Task: estimate the PET-OMAD-S (machine-learned potential) result for the (10-10) surface of TaAu5 (P-62m) (17.1 Å film).
Answer: surface energy σ 1.50 J m⁻²

Task: estimate the DFT (LDA) result for the (010) facet of Sc3BiS6 (P2_1/m, No. 11) (7.5 Å slab).
Answer: surface energy σ 0.87 J m⁻²

Q: What does PET-OMat-S (machine-learned potential) give for the (10-10) facet of SrMgAl4 (P6/mmm, No. 191) (16.1 Å slab)?
A: The surface energy σ is 0.87 J m⁻².

Task: estimate the DFT (r2SCAN) result for the (10-11) facet of ilmenite-type CaSnO3 (9.1 Å slab).
Answer: surface energy σ 1.45 J m⁻²

Task: estimate the hybrid DFT (HSE06) result for the (100) facet of YAu2Al2 (I4/mmm, No. 139) (10.2 Å slab) (remark: doubtful: it includes the strain energy of another functional's geometry).
Answer: surface energy σ 1.37 J m⁻²

Task: estimate the DFT (LDA) result for the (100) facet of Ag4Cu (C2/m, No. 12) (9.4 Å slab) (remark: doubtful: it includes the strain energy of another functional's geometry).
Answer: surface energy σ 1.39 J m⁻²

Q: What does DFT (r2SCAN) give for the (110) facet of Y3ScIr4 (P4/mmm, No. 123) (4.6 Å slab)?
A: The surface energy σ is 1.43 J m⁻².

Task: estimate the BEEF-vdW result for the (100) facet of TaMoO4 (Cmmm, No. 65) (13.9 Å slab) (remark: doubtful: it includes the strain energy of another functional's geometry).
Answer: surface energy σ 0.83 J m⁻²

Task: estimate the r2SCAN+SOC result for the (100) facet of CaRuRhC2 (I-4m2, No. 119) (3.7 Å slab).
Answer: surface energy σ 1.31 J m⁻²

Q: What does PET-OMat-S (machine-learned potential) give for the (10-10) facet of TiMoSi (P-62m, No. 189) (17.8 Å slab)?
A: The surface energy σ is 2.35 J m⁻².

Task: estimate the optB86b-vdW result for the (110) facet of ScZrNi2 (Fm-3m, No. 225) (11.1 Å slab) (remark: doubtful: it includes the strain energy of another functional's geometry).
Answer: surface energy σ 1.63 J m⁻²

Q: What does hybrid DFT (HSE06) give for the (100) surface of MgHfZn (P4/nmm) (9.6 Å film) (remark: doubtful: it includes the strain energy of another functional's geometry)?
A: The surface energy σ is 1.38 J m⁻².

Q: What does LAK give for the (11-20) facet of InGaAl3P5 (R3m, No. 160) (5.9 Å slab) (remark: doubtful: it includes the strain energy of another functional's geometry)?
A: The surface energy σ is 0.98 J m⁻².

Task: estimate the MACE-MPA-0 (machine-learned potential) result for the (010) facet of Y2Cr2C3 (C2/m, No. 12) (8.4 Å slab).
Answer: surface energy σ 1.97 J m⁻²

Task: estimate the mBEEF result for the (110) facet of AuAsTe (Pnma, No. 62) (8.5 Å slab) (remark: doubtful: it includes the strain energy of another functional's geometry).
Answer: surface energy σ 0.34 J m⁻²

Task: estimate the PET-OMat-S (machine-learned potential) result for the (101) facet of Pd3Al (I4/mcm, No. 140) (4.4 Å slab).
Answer: surface energy σ 1.32 J m⁻²

Q: What does DFT (PBEsol) give for the (10-10) facet of Ca3RhIn3Ge2 (P-62m, No. 189) (19.0 Å slab)?
A: The surface energy σ is 0.98 J m⁻².

Q: What does DFT (r2SCAN) give for the (010) facet of BeCdHgTe3 (Cm, No. 8) (4.3 Å slab)?
A: The surface energy σ is 0.19 J m⁻².

Q: What does rev-vdW-DF2 give for the (100) facet of HfNb2Mo8 (C2/m, No. 12) (7.8 Å slab) (remark: doubtful: it includes the strain energy of another functional's geometry)?
A: The surface energy σ is 3.33 J m⁻².

Task: estimate the r2SCAN+rVV10 result for the (10-10) facet of Y2MnGa3 (P6_3/mmc, No. 194) (14.3 Å slab) (remark: doubtful: it includes the strain energy of another functional's geometry).
Answer: surface energy σ 1.32 J m⁻²

Q: What does DFT (PBEsol) give for the (10-10) facet of Zr3Ir2RhGa3 (P-62m, No. 189) (6.2 Å slab)?
A: The surface energy σ is 2.32 J m⁻².

Q: What does r2SCAN+rVV10 give for the (111) surface of PdZn3 (Pm-3m) (6.6 Å film) (remark: doubtful: it includes the strain energy of another functional's geometry)?
A: The surface energy σ is 1.29 J m⁻².

Q: What does DFT (r2SCAN) give for the (100) facet of BaPd2SnSb (P4/nmm, No. 129) (9.3 Å slab)?
A: The surface energy σ is 0.76 J m⁻².

Task: estimate the EAM (force field) result for the (110) facet of ordered TaW0.5Mo0.5 (P4mm, No. 99) (6.8 Å slab).
Answer: surface energy σ 2.14 J m⁻²

Q: What does hybrid DFT (HSE06) give for the (100) facet of CdSnWO6 (P4_2nm, No. 102) (4.8 Å slab)?
A: The surface energy σ is 0.74 J m⁻².

Task: estimate the DFT (PBEsol) result for the (100) facet of Sc2SbSe (Pnma, No. 62) (13.5 Å slab).
Answer: surface energy σ 1.30 J m⁻²

Task: estimate the DFT (PBEsol) result for the (10-10) facet of CaCd2 (P6_3/mmc, No. 194) (15.4 Å slab).
Answer: surface energy σ 0.78 J m⁻²

Task: estimate the DFT (r2SCAN) result for the (100) facet of K5AuI4 (I4/mmm, No. 139) (9.8 Å slab).
Answer: surface energy σ 0.21 J m⁻²

Task: estimate the GAM result for the (100) facet of SnSi4C2Ge3 (Imm2, No. 44) (3.5 Å slab) (remark: doubtful: it includes the strain energy of another functional's geometry).
Answer: surface energy σ 0.50 J m⁻²

Q: What does r2SCAN+D3(BJ) give for the (101) facet of YB2C2 (I4/mcm, No. 140) (6.4 Å slab)?
A: The surface energy σ is 2.04 J m⁻².

Task: estimate the MACE-MPA-0 (machine-learned potential) result for the (110) facet of NbPtSi (Pnma, No. 62) (4.9 Å slab).
Answer: surface energy σ 1.94 J m⁻²

Task: estimate the DFT (r2SCAN) result for the (100) surface of PtNiSi (P4/nmm) (12.4 Å film).
Answer: surface energy σ 1.96 J m⁻²